{"formula": "AgZnF6", "sg": "R-3", "xc": "r2SCAN", "C15 [GPa]": -1.1}
{"formula": "Zr2Ti2N3", "sg": "C2/m", "xc": "r2SCAN", "ε_1 at 633 nm": 2.6, "imaginary dielectric function ε_2(633 nm)": 19}
{"formula": "Ni2Bi3", "sg": "R-3c", "xc": "r2SCAN", "calculated band gap with SOC [eV]": 0.00}
{"formula": "Ba3Pd3Sn2", "sg": "Pnma", "xc": "r2SCAN", "volume per atom [Å^3/atom]": 30}
{"formula": "Zr2Ru3Ga2", "sg": "C2/m", "xc": "r2SCAN", "average QTAIM atomic volume of Zr [Å³]": 13.1, "average QTAIM atomic volume of Ru [Å³]": 19.7, "average QTAIM atomic volume of Ga [Å³]": 14.5}
{"formula": "tetragonal K2OsO2Cl4", "sg": "I4/mmm", "xc": "r2SCAN", "ΔE(VB1–VB2) [eV]": 1.31}
{"formula": "tetragonal DyFeSi", "sg": "P4/nmm", "xc": "r2SCAN", "bulk modulus B [GPa]": 95}
{"formula": "Pa2N3F", "sg": "C2/m", "xc": "r2SCAN", "E_hull [meV per atom]": 0.0, "cohesive energy of the solid [eV/atom]": 7.16, "theoretical density [g/cc]": 10.63, "ΔE_f with SOC [eV/atom]": -2.513}
{"formula": "rhombohedral Mg2HfNi9", "sg": "R-3m", "xc": "r2SCAN", "spontaneous magnetization [T]": 0.21, "P(E_F) [%]": -48}
{"formula": "rhombohedral LaHf2Zn9", "sg": "R-3m", "xc": "r2SCAN", "shear modulus [GPa]": 57.1, "tensile modulus [GPa]": 144, "Poisson ratio": 0.26, "theoretical density [g/cc]": 8.91, "bulk modulus under hydrostatic loading [GPa]": 101, "Ranganathan–Ostoja-Starzewski anisotropy index": 0.06}
{"formula": "monoclinic Pd8AlGe2", "sg": "C2/m", "xc": "r2SCAN", "volume per atom [Å^3/atom]": 15}
{"formula": "monoclinic Rb2PbSb2", "sg": "C2/m", "case": "121Sb Mössbauer parameters", "xc": "r²SCAN+rVV10", "mean IS (vs. InSb) [mm/s]": -0.94}